Simulation summary

| Crystal | Symmetry | Case | Theory | Remark | Result |
|---|---|---|---|---|---|
| Al | Fm-3m | vacancy-mediated Na diffusion, substituting for Al, as a complex with a vacant Al site | r2SCAN meta-GGA | - | μ(Na) at the transition state 0 μB; relaxation volume at the saddle point 10.0 Å3; d<sub>min</sub>(Na-Al) at the TS 2.83 Å |
| reaction 4 Co(s) + Si2H6(g) → 2 Co2Si(s) + 3 H2(g) | - | - | rev-vdW-DF2 | not checked against measurements | ΔE<sub>elec</sub> of reaction -3.20 eV; reaction free energy ΔG(T = 200 °C, p<sub>i</sub> = 1 bar for each gas) -4.14 eV; reaction free energy ΔG(T = 300 °C, p<sub>i</sub> = 1 bar for each gas) -4.31 eV; reaction free energy ΔG(T = 400 °C, p<sub>i</sub> = 1 bar for each gas) -4.49 eV |
| amorphous In-Ga-Zn-O (In:Ga:Zn = 2:1:2) | - | O atom (bonded to 1 In and 3 Zn at 1.95 to 2.22 Å), defect-free, melt-quenched sample 5 | HSE06 on r2SCAN geometries | such values missed their lab check; a learned potential made the glass | C_Q (e²qQ/h) of ¹⁷O -1.45 MHz |
| MoSi<sub>2</sub> | I4/mmm | B hopping between interstitial positions, highest saddle point for 3D diffusion, B coordinated by 4 Si and 2 Mo, host Si displaced from lattice sites | r2SCAN meta-GGA | rough, from a coarse k-mesh | defect relaxation volume 10.8 Å3 |
| amorphous Ga-Zn oxide (Ga:Zn = 2:1) | - | Zn atom (bonded to 3 O and 1 H; to 3 O without the defect; 1.69 Å from the defect) at an O vacancy with one H 2.2 Å away (charge -1; as H on metal; the missing O was bonded to 2 Ga and 1 Zn; the metals nearest to the vacant site are Ga at 1.2 Å, Zn at 1.9 Å, Ga at 2.4 Å, Ga at 2.7 Å and Zn at 3.1 Å) | r2SCAN meta-GGA | not checked against measurements; a learned potential made the glass; metals trap two of the electrons; without the cell's charged background, about 0.2 eV higher per unit of positive charge; with the core hole its sign may differ | Zn 1s BE shift (initial state only) vs. mean Zn BE of the defect-free film 0.42 eV; initial-state chemical shift of the Zn 1s XPS binding energy from the same atom's defect-free value -0.26 eV |
| Si<sub>3</sub>N<sub>4</sub> layer on the (001) surface of silicon | - | N atom (bonded to 3 Si at 1.72 to 1.78 Å; 4.2 Å from the defect's centre; 0.3 Å into the amorphous Si3N4 from the interface) at a Si vacancy (charge -1; spin moment 1 μB; 3.8 Å into the Si from the interface) in a stack | PBEsol ΔSCF on HSE06 geometries | atoms' shifts narrowly missed their lab check; one small model of the interface; the mean of any spin-split line; atoms move off their sites | defect-induced shift in the N 1s binding energy of the same atom -0.35 eV |
| amorphous InZnO_x (In/Zn = 2/1) | - | In atom (bonded to 5 O and 1 H; to 6 O without the defect; 1.87 Å from the defect) at an O vacancy holding one H (charge +1; as H on metal; the missing O was bonded to 3 In; nearest metals In at 1.7 Å, In at 2.0 Å, In at 3.3 Å, Zn at 3.5 Å and In at 3.6 Å) | r2SCAN meta-GGA | not checked against measurements; a learned potential made the glass; includes a lasting rearrangement of the glass; without the cell's charged background, about 0.2 eV higher per unit of positive charge; with the core hole its sign may differ | In 1s BE shift (initial state only) vs. mean In BE of the defect-free film 0.04 eV; initial-state chemical shift of the In 1s XPS binding energy from the same atom's defect-free value 0.11 eV |
| adsorbed SiH<sub>3</sub>Cl on the mixed Ru/Si-terminated (110) surface of CsCl-type RuSi with a precoverage of 14.4 Si atoms per nm² | - | periodic surface cell of 0.97 square nanometres | RPBE//rev-vdW-DF2 | the same calculation in rev-vdW-DF2 missed its lab check on clean surfaces; an adsorbed state may be short-lived; it may split as it lands; it binds differently on the clean surface | ΔΔE_ads vs. clean surface (positive = weaker binding) 1.07 eV |
| Al<sub>2</sub>SiO<sub>5</sub>/GaN(0001) interface with a nearby nitrogen vacancy | - | 0.8 Å deep in GaN, interface 2, N-face (000-1) GaN/Al<sub>2</sub>SiO<sub>5</sub> | HSE06 hybrid DFT | one site in one model; includes a wider rearrangement of the stack; this method missed its lab check | trap energy E<sub>T</sub> − E<sub>V</sub> for the +3/+1 transition, with respect to the GaN valence band 0.75 eV |
| O<sub>2</sub>Si | P4<sub>2</sub>/mnm | rutile-type, pulled along [001] with all other stress components at zero | r2SCAN meta-GGA | - | lowest normal-mode frequency of a small supercell at tensile strain ε = 12.5% (centre-of-mass translations omitted, negative for an unstable mode) 6.27 THz; lowest normal-mode frequency of a small supercell at tensile strain ε = 15% (centre-of-mass translations omitted, negative for an unstable mode) 3.02 THz |
| Pd_2 cluster on the clean ZrN(100) surface | - | lowest-energy flat-lying configuration | r2SCAN+rVV10 | - | smallest Pd-Pd separation within the cluster 2.66 Å; nearest-neighbour distance to surface N 2.10 Å; Σq_Bader over the cluster atoms -1.07 e; μ<sub>spin</sub>(cluster), Hirshfeld 0.0 μB; adhesion energy of the cluster to the support, without cluster relaxation energy (positive = attractive) 6.04 eV |
| Ru | P6<sub>3</sub>/mmc | N_i–S_Ru defect pair, 96-site cell, 3.66 Å separation, no common host neighbours, N with 6 Ru neighbours | PBEsol on rescaled r2SCAN geometries | not checked against measurements; the interaction reaches far, so further shells and periodic images may matter | E<sub>b</sub> (positive if bound) 0.245 eV |
| bixbyite O<sub>3</sub>Y<sub>2</sub> | - | Cu substituting for Y (Cu<sub>Y</sub>), at the Y site with 6 O neighbors (average distance 2.28 Å), spin moment 1 μB in the -1 charge state and 0 μB in the -2 charge state | HSE06 hybrid DFT | it has rearranged away from the named sites; such barriers missed their lab check, and real ones can be far lower | electron capture barrier E<sub>b</sub> (classical, CCD, initial charge state q = -1) 0.09 eV; Marcus barrier for conduction-band electron capture by the -1 charge state 0.05 eV |
| AlN | - | Y substituting for Al (Y<sub>Al</sub>), charge +1, spin 1/2, about Cs symmetry, nucleus: N with 4 Al at 1.85 to 1.91 Å, 2.78 Å from the atom with the most spin, mean of 2 alike | PBEsol on HSE06 geometries | - | a<sub>iso</sub>(¹⁴N) 1.23 MHz; axial part b of the ¹⁴N hyperfine interaction (A∥ = a<sub>iso</sub> + 2b) 3.47 MHz; quadrupolar coupling constant C<sub>Q</sub> for nitrogen-14 0.15 MHz; atomic spin population (Voronoi partitioning) 0.066 electrons |
| bilayer of a-HfO<sub>2</sub> on top of a-Al<sub>2</sub>O<sub>3</sub> | - | Hf atom (bonded to 6 O at 2.02 to 2.41 Å; 2.2 Å from the defect's centre; 3.6 Å into the amorphous HfO2 from the interface) at an O vacancy (charge 0; 5.1 Å into the amorphous HfO2 from the interface) in a stack | HSE06 hybrid DFT | one small model of the interface | IAO atomic charge of hafnium in the electronic ground state 1.37 e |
| reaction Hf(N(CH3)2)Cp(NH)* → Hf(N(CH3)2)CpN* + H* on Hf/N-terminated HfN(100) | - | - | optB88-vdW//rev-vdW-DF2 | this method puts whole depositions too far uphill | reaction energy with each species adsorbed separately 0.24 eV |
| the gas-phase ligand exchange TiI4 + In(CH3)3 → Ti(CH3)I3 + In(CH3)2I | - | - | r2SCAN-D4//ωB97X-D3(BJ) | not checked against measurements; part of the path wasn't followed, so the barrier may be higher | enthalpy barrier at 298 K for the singlet channel relative to the free reactants 11.0 kJ/mol |
| amorphous In-Ga-Zn oxide (In:Ga:Zn = 2:1:1) | - | In atom (bonded to 5 O; 3.78 Å from the defect) at an O vacancy with one H 3.1 Å away (charge -1; as H on metal; the missing O was bonded to 1 Ga and 2 Zn; the metals nearest to the vacant site are Zn at 1.6 Å, Ga at 1.6 Å, Zn at 2.2 Å, Zn at 2.6 Å and In at 3.3 Å) | r2SCAN meta-GGA | not checked against measurements; a learned potential made the glass; the structure isn't a minimum in HSE06; it may ionize in a larger cell; metals trap two of the electrons, and in HSE06 such forms are almost never as stable as charge +1; without the cell's charged background, about 0.2 eV higher per unit of positive charge; with the core hole its sign may differ | In 1s BE shift (initial state only) vs. mean In BE of the defect-free film 0.10 eV; initial-state chemical shift of the In 1s XPS binding energy from the same atom's defect-free value 0.14 eV |
| O-site Cl in amorphous Ga-Zn mixed oxide ([Ga]:[Zn] = 1:1) | - | average over sites | DD-PBE0 | a learned potential made the glass; not checked against measurements; some of its traps are shallow in r2SCAN, and may ionise in a larger cell | charge-state transition level (-/+) under the CBM 0.41 eV |
| NTi<sub>2</sub> | P4<sub>2</sub>/mnm | P hopping between interstitial positions, in its stable configuration P displaces N and occupies its site, along [001], where diffusion is fastest, P2 pressure of 1 bar, dilute limit assumed, compound formation neglected | r2SCAN+rVV10 + harmonic transition-state theory on rescaled r2SCAN geometries and vibrations | not checked against measurements; the lowest interstitial has a host atom off its site, which may take a high barrier to reach; in the undisturbed crystal it would dissolve less, bind to vacancies more strongly and perhaps move faster; one saddle of the network is mostly a move of host atoms, with an assumed prefactor; a lower path may have been missed; reaching this path from the most stable site may cost more | log10 permeability in atoms/(m·s) at 800 °C 15.7 |
| AlFe | Pm-3m | (111) face, slab thickness 16.4 Å, surface cell 1×1, ions relaxed, plane spacing d = 0.82 Å at the cut, as-cut terminations Fe and Al, Al side, Fe atom at depth 0.79 Å (outermost atom at 0) | r2SCAN meta-GGA | a lower, probably false magnetic state was set aside | outward displacement from the ideal bulk position -0.01 Å; displacement parallel to the surface from the ideal bulk site 0.00 Å; partial charge from Bader analysis -1.99 e; d<sub>min</sub>(Fe-Al) 2.451 Å |
| α-Al2O3 | R-3c | Cr on Al's site, charge -2, spin 5/2, about C3 symmetry, nucleus: O with 4 Al at 1.84 to 1.99 Å, 3.14 Å from the atom with the most spin, mean of 3 alike | r2SCAN on HSE06 geometries | in a test radical the isotropic part was over 25% off the all-electron value | ¹⁷O Fermi contact term -1.51 MHz; anisotropic ¹⁷O hyperfine coupling constant b (A∥ = a + 2b) -0.46 MHz |
| reactant complex of the gas-phase addition Mo((CH3)3CN)2(N(CH3)2)2 + N2H4 → Mo((CH3)3CNH)((CH3)3CN)(N(CH3)2)2(NH2NH) | - | singlet state | ωB97X-D3(BJ) | - | interatomic distance R(H-N) for the bond cleaved during the reaction 1.02 Å; H–N Mayer BO (bond cleaved in the reaction) 0.96; molybdenum–nitrogen distance for the bond that the reaction forms 3.85 Å; Mayer bond order for the molybdenum–nitrogen bond established in the course of the reaction 0.05; hydrogen–nitrogen distance for the bond that the reaction forms 2.54 Å; Mayer bond order for the hydrogen–nitrogen bond established in the course of the reaction 0.00 |
| amorphous In-Ga-Zn-O (In:Ga:Zn = 1:2:1) | - | Ga atom (bonded to 4 O at 1.82 to 1.90 Å) (the higher in coupling of 2 such), defect-free, melt-quenched sample 6 | r2SCAN meta-GGA | such values missed their lab check; a learned potential made the glass | ⁷¹Ga QCC (C_Q) 16.3 MHz; asymmetry parameter of the nuclear quadrupole interaction 0.89 |